DFT results

hybrid DFT (HSE06) gives HgGa4Sb4Se [Cm] a calculated largest gap near EF of 0.492 eV and a calculated HOMO-LUMO energy gap ΔEHL of 0.492 eV.
DFT (r2SCAN) gives a neutral oxygen vacancy in Ru2CaO6 [P-31m] (27-atom simulation cell, with respect to the elemental phases) (remark: doubtful: the cells may be in different spin or electronic states, so their differences needn't come from the stated change) a ΔEf of 1.28 eV.
r2SCAN+rVV10 predicts that the (001) surface of Sc2CoSiGe [C2/m] (8.3 Å film) has a surface energy of 1.50 J m⁻².
DFT (PBEsol) predicts that In3PAs2 [Imm2] has an elastic Debye temperature θD of 253.2 K.